Ba4Zr3TiO12 (space group P4/mmm), at 2 GPa by TPSS (remark: doubtful) -> hole conductivity effective mass (directional harmonic mean) 1.415 m₀